DFT results

formula & space group & system & theory & remark & calculated energy band gap [eV] & measured \\
\hline
RuCo$_3$Ni$_2$Si$_4$ & Pmm2, No. 25 & - & OFR2 & - & 0.0 & - \\
Zr$_3$HfSi$_8$ & Cm, No. 8 & Cm configuration & hybrid DFT (HSE06) & - & 0.0 & - \\
Cs$_2$I$_3$BrF$_2$ & I4mm, No. 107 & - & hybrid DFT (HSE06) & - & 2.4 & - \\
Ge$_7$Si & P$\bar{4}$3m, No. 215 & - & hybrid DFT (HSE06) & - & 0.9 & - \\
RuNb$_7$ & I4/mmm, No. 139 & - & HISS & - & 0.0 & - \\
SnCdPbS$_3$ & P3m1, No. 156 & - & N12-SX & - & 0.9 & - \\
RbCl$_3$ & R$\bar{3}$m, No. 166 & - & DFT (PBEsol) & - & 2.6 & - \\
BiAlCa$_2$O$_6$ & R3, No. 146 & - & hybrid DFT (HSE06) & - & 2.9 & - \\
epsilon-iron monosilicide & - & external pressure of 8 GPa & DFT (PBEsol) & doubtful: the gap is so narrow that the bands may be crossed or inverted & 0.1 & FeSi (B20, P213) at ambient pressure: band gap 0.05 eV (at low temperature, approximate) \\
MnFe2PtNi2 & P2/m & - & DFT (PBEsol) & - & 0.0 & - \\
Hg$_3$Mg$_2$Se$_5$ & I$\bar{4}$m2, No. 119 & at the lattice parameters of Mg$_2$Hg$_3$S$_5$ & AM05 & - & 0.5 & - \\
Pt$_4$VSi$_5$ & P3m1, No. 156 & (0001) biaxial strain, ε = +1.6% & hybrid DFT (HSE06) & - & 0.0 & - \\
Sr$_2$AlNbO$_6$ (strontium aluminum niobate) & P4/mmm, No. 123 & ε = +2% along [001], all other strain components zero & HSE12 & - & 2.3 & - \\
SnCd$_2$Cu$_4$SiS$_2$Se$_6$ & Cm, No. 8 & ε = +3% along [001], all other strain components zero & vdW-DF3-opt1 & - & 0.0 & - \\
Al$_3$Au$_3$Zr$_2$Sc & Amm2, No. 38 & (001) biaxial strain, ε = +1% & r2SCAN-L & - & 0.0 & - \\
V3Ru2 & P4/mmm & +2% biaxial strain in the (110) plane & MVS & - & 0.0 & - \\
PtTaSi & Pnma, No. 62 & (001) biaxial strain, ε = -0.75% & hybrid DFT (HSE06) & - & 0.0 & - \\
C$_3$H$_9$ClSi & P2$_1$/m, No. 11 & external pressure of 1 GPa & HSE06+D3 & - & 7.5 & - \\
C$_6$H$_9$N$_3$S$_2$ & P2$_1$, No. 4 & (001) biaxial strain, ε = -2.4% & HSE12 & - & 3.1 & - \\
Na$_2$H$_{16}$SO$_{12}$ & P$\bar{1}$, No. 2 & (001) biaxial strain, ε = +1.5% & DD-RSH-CAM & - & 10.6 & - \\
TiAl$_2$MgO$_6$ & P$\bar{3}$m1, No. 164 & - & hybrid DFT (HSE06) & - & 1.2 & - \\
CrVCaB$_6$ & Imm2, No. 44 & (001) biaxial strain, ε = -1.6% & HSE12s & - & 0.0 & - \\
C$_{14}$H$_{24}$Sn$_2$ & C2/m, No. 12 & - & HSE06+D3 & - & 5.7 & - \\
NbLa$_3$O$_7$ & Cmcm, No. 63 & ε = +2.4% along [010], all other strain components zero & hybrid DFT (HSE06) & - & 4.5 & unstrained NbLa3O7 (phase not stated): band gap 3.9 eV (powder) \\
Sc$_3$LaAs$_4$Se$_4$ & Pm, No. 6 & (010) biaxial strain, ε = +2.25% & GW (G0W0 from r2SCAN) & - & 0.4 & - \\
Ga$_3$In$_3$PAs$_5$ & R3, No. 146 & - & r2SCAN0 & - & 1.4 & - \\
Ga$_2$Ag$_3$Sr & P6/mmm, No. 191 & - & DFT (PBEsol) & - & 0.0 & - \\
GaIn$_5$As$_2$Sb$_4$ & Cm, No. 8 & +1% (010) biaxial strain, out-of-plane dimension fixed & DFT (r2SCAN) & - & 0.0 & - \\
SnPt$_2$GeSe$_2$ & P2$_1$, No. 4 & (001) biaxial strain, ε = -4.5% & AM05 & - & 0.3 & - \\
Zn$_5$MgS$_3$Te$_3$ & P3m1, No. 156 & - & HSE06@PBE & - & 1.3 & - \\
MgTiO3 & P4mm & - & GW (G0W0 from PBE) & - & 4.6 & MgTiO3 (geikielite, R-3): band gap 3.7 eV \\
PdRuGe$_2$Si$_2$ & R$\bar{3}$m, No. 166 & - & DFT (PBEsol) & - & 0.0 & - \\